formula & space group & functional & remark & enthalpy of formation [eV per atom] \\
\hline
sodium antimonite & C2/c, #15 & vdW-DF2 & - & -1.73 \\
Ru2RhNi intermetallic & P2/m, #10 & MS-PBEl & doubtful: it includes the strain energy of another functional's geometry & 0.15 \\